DFT results

With r2SCAN, we obtain for the Mössbauer signal from 193Ir nuclei in VMoIrPt (space group Pmmm, orthorhombic) a nuclear quadrupole splitting of Ir of -0.53 mm/s, a zz component of the Ir electric-field-gradient tensor in its principal axis system of -3.20 ×10²¹ V/m² and an iridium electric field gradient (EFG) asymmetry parameter of 0.64.
Calculations on the 197Au Mössbauer spectrum of SrAuVTe3 (space group P21/m) with r²SCAN+rVV10 yield a nuclear quadrupole splitting of Au of 1.01 mm/s, a zz component of the Au electric-field-gradient tensor in its principal axis system of 8.94 ×10²¹ V/m² and a gold electric field gradient (EFG) asymmetry parameter of 0.62.
With r2SCAN, we obtain for the Mössbauer signal from 197Au nuclei in Y₈IrAu₂ (space group C2/m, monoclinic) a nuclear quadrupole splitting of Au of -2.39 mm/s, a zz component of the Au electric-field-gradient tensor in its principal axis system of -21.5 ×10²¹ V/m² and a gold electric field gradient (EFG) asymmetry parameter of 0.54.
With r2SCAN, we obtain for the 197Au Mössbauer spectrum of Ca3AuSi2 (space group P21/c) a nuclear quadrupole splitting of Au of -4.92 mm/s, a zz component of the Au electric-field-gradient tensor in its principal axis system of -41.7 ×10²¹ V/m² and a gold electric field gradient (EFG) asymmetry parameter of 0.84.
Calculations on the Mössbauer signal from 193Ir nuclei in Rb₃IrF₆ (space group C2/m, monoclinic) with r2SCAN yield a nuclear quadrupole splitting of Ir of 0.24 mm/s, a zz component of the Ir electric-field-gradient tensor in its principal axis system of 1.51 ×10²¹ V/m² and an iridium electric field gradient (EFG) asymmetry parameter of 0.42.
With r2SCAN, we obtain for the Mössbauer signal from 197Au nuclei in PdPtAu (space group C2/m, monoclinic) a nuclear quadrupole splitting of Au of -0.23 mm/s, a zz component of the Au electric-field-gradient tensor in its principal axis system of -1.94 ×10²¹ V/m² and a gold electric field gradient (EFG) asymmetry parameter of 0.82.
With r²SCAN+rVV10, we obtain for the 197Au Mössbauer spectrum of BaYAuSe3 (space group Pnma) a nuclear quadrupole splitting of Au of 0.78 mm/s, a zz component of the Au electric-field-gradient tensor in its principal axis system of 7.32 ×10²¹ V/m² and a gold electric field gradient (EFG) asymmetry parameter of 0.18.
Calculations on the Mössbauer signal from 193Ir nuclei in CaIrPtAl₂ (space group P4/nmm, tetragonal) with r2SCAN yield a nuclear quadrupole splitting of Ir of 4.74 mm/s, a zz component of the Ir electric-field-gradient tensor in its principal axis system of 30.8 ×10²¹ V/m² and an iridium electric field gradient (EFG) asymmetry parameter of 0.00.
With r2SCAN, we obtain for the Mössbauer signal from 193Ir nuclei in BaIrSn₃ (space group I4mm, tetragonal) a nuclear quadrupole splitting of Ir of -0.10 mm/s, a zz component of the Ir electric-field-gradient tensor in its principal axis system of -0.63 ×10²¹ V/m² and an iridium electric field gradient (EFG) asymmetry parameter of 0.00.
With r2SCAN, we obtain for the Mössbauer signal from 197Au nuclei in KAu(SeO₄)₂ (space group C2/m, monoclinic) a nuclear quadrupole splitting of Au of -0.58 mm/s, a zz component of the Au electric-field-gradient tensor in its principal axis system of -5.31 ×10²¹ V/m² and a gold electric field gradient (EFG) asymmetry parameter of 0.42.
With r2SCAN, we obtain for the 193Ir Mössbauer spectrum of Ba2IrSi (space group P-3m1) a nuclear quadrupole splitting of Ir of -4.31 mm/s, a zz component of the Ir electric-field-gradient tensor in its principal axis system of -28.0 ×10²¹ V/m² and an iridium electric field gradient (EFG) asymmetry parameter of 0.00.
Calculations on the Mössbauer signal from 193Ir nuclei in Sc₄Co₂NiIr (space group R3̄m, rhombohedral) with r2SCAN yield a nuclear quadrupole splitting of Ir of -0.04 mm/s, a zz component of the Ir electric-field-gradient tensor in its principal axis system of -0.28 ×10²¹ V/m² and an iridium electric field gradient (EFG) asymmetry parameter of 0.00.